{"formula": "4H-SiC", "case": "-2.4% isotropic strain within the (0001) plane", "xc": "DFT-PBE", "CBM effective mass [m_e]": 0.35, "expt.": "unstrained SiC (4H, P63mc): electron mass = 0.36 m_e (conductivity)"}
{"formula": "Ge1 O6 Si2", "sg": "C2", "case": "-1.2% [001] uniaxial strain", "xc": "DFT (LDA)", "CBM effective mass [m_e]": 0.52}
{"formula": "GaCu2InO4", "sg": "P2/m", "xc": "LAK", "CBM effective mass [m_e]": 0.48}
{"formula": "Ca1 P2 Zn2", "sg": "P-3m1", "case": "+1% isotropic strain within the (0001) plane", "xc": "DFT-PBEsol", "CBM effective mass [m_e]": 0.32}
{"formula": "phenacite-type Ge3N4", "case": "+1.2% isotropic strain within the (0001) plane", "xc": "PW91", "CBM effective mass [m_e]": 0.23}
{"formula": "y-Y2Si2O7", "xc": "DFT-PBEsol", "CBM effective mass [m_e]": 0.48}
{"formula": "Hf1 O6 Sr2 Zr1", "sg": "Pmm2", "xc": "optB88-vdW", "remark": "doubtful", "CBM effective mass [m_e]": 0.51}
{"formula": "Zn5S4Te", "sg": "I-4m2", "case": "+0.5% biaxial strain in the (001) plane", "xc": "DFT-PBEsol", "CBM effective mass [m_e]": 0.14}
{"formula": "S1 Se2 Y2", "sg": "P-6m2", "xc": "DFT-PBEsol", "CBM effective mass [m_e]": 0.85}
{"formula": "Ba1 O6 Pb1 Ti2", "sg": "Amm2", "case": "-0.75% isotropic strain within the (001) plane", "xc": "DFT-PBEsol", "CBM effective mass [m_e]": 0.73}
{"formula": "orthorhombic tridymite (SiO2)", "sg": "C2221", "case": "+4.5% axial strain along [010] at fixed cross-section", "xc": "DFT-PBEsol", "CBM effective mass [m_e]": 0.56, "expt.": "SiO2 (amorphous): electron mass = 0.5 m_e (film, tunnelling effective mass, thermally grown thin oxide, Fowler-Nordheim tunnelling)"}
{"formula": "Ba2 H3 N1 S6", "sg": "P-62m", "xc": "DFT-PBE", "CBM effective mass [m_e]": 0.76}
{"formula": "HfZrGeO6", "sg": "P3m1", "xc": "DFT-PBEsol", "CBM effective mass [m_e]": 1.03}
{"formula": "Ge2 In1 O6 Ta1", "sg": "P4/mmm", "xc": "DFT-PBEsol", "CBM effective mass [m_e]": 0.26}
{"formula": "CdZn6O7", "sg": "C2/m", "xc": "DFT (LDA)", "CBM effective mass [m_e]": 0.20}
{"formula": "Al2 Ga2 N5 Sc1", "sg": "R3m", "xc": "DFT-PBEsol", "CBM effective mass [m_e]": 0.24}
{"formula": "Br1 Tl1", "sg": "Pm-3m", "case": "at the lattice parameters of TlCl", "xc": "DFT-r2SCAN", "remark": "doubtful", "CBM effective mass [m_e]": 0.19, "expt.": "unstrained Br1 Tl1 (cubic, Pm-3m): electron mass = 0.5 m_e (polaron)"}
{"formula": "Cl6 Pb1 Sn1 Zn1", "sg": "P312", "case": "at the lattice parameters of CdSnPbCl6", "xc": "WC", "CBM effective mass [m_e]": 0.34}
{"formula": "Mo2 O12 Te1 W1", "sg": "Cm", "xc": "DFT-PBEsol", "CBM effective mass [m_e]": 0.58}
{"formula": "Hf3 O9 Pb1 Sr2", "sg": "P4/mmm", "case": "[100], [001] shear strain component = +2.4%", "xc": "DFT-PBE", "remark": "doubtful", "CBM effective mass [m_e]": 0.82}
{"formula": "Sb2 Te3", "case": "2D form", "xc": "DFT (LDA)", "CBM effective mass [m_e]": 0.10}
{"formula": "chalcopyrite ZnGeP2", "sg": "I-42d", "xc": "DFT-PBEsol", "CBM effective mass [m_e]": 0.35}
{"formula": "Ag2 Br1 F1", "sg": "P4/nmm", "xc": "DFT-PBE", "remark": "doubtful", "CBM effective mass [m_e]": 0.28}
{"formula": "Ba2 Ca1 O6 W1", "sg": "I4/m", "case": "(110)-plane biaxial strain: +2.4%, cell clamped out of plane", "xc": "DFT-PBEsol", "remark": "doubtful", "CBM effective mass [m_e]": 0.84}
{"formula": "ordered Sc0.625Al0.375N", "sg": "R-3m", "case": "at 4 gigapascals", "xc": "r2SCAN+rVV10", "CBM effective mass [m_e]": 0.35}
{"formula": "Al2 Nb1 O8 Ta1", "sg": "Cm", "case": "+0.75% isotropic strain within the (001) plane", "xc": "WC", "CBM effective mass [m_e]": 1.48}
{"formula": "Pb1 Se3 Ti1", "sg": "Amm2", "xc": "DFT-PBE", "remark": "doubtful", "CBM effective mass [m_e]": 1.11}
{"formula": "ordered Si0.5Ge0.5", "sg": "P-6m2", "xc": "DFT-PBEsol", "remark": "doubtful: the gap is so narrow that the bands may be inverted", "CBM effective mass [m_e]": 0.39}
{"formula": "Br1 Mg2 P1", "sg": "R3m", "case": "-1% isotropic strain within the (11-20) plane", "xc": "GLLB-SC", "CBM effective mass [m_e]": 0.28}
{"formula": "Mo1 S2 Se6 W3", "sg": "Pm", "xc": "optB88-vdW", "remark": "doubtful", "CBM effective mass [m_e]": 0.60}
{"formula": "Ba2 Li1 O4 Sc1", "sg": "P4/mmm", "xc": "RPBE", "CBM effective mass [m_e]": 0.54}
{"formula": "As1 O4 P1", "sg": "Pnma", "case": "-2% isotropic strain within the (100) plane", "xc": "DFT (LDA)", "CBM effective mass [m_e]": 1.20}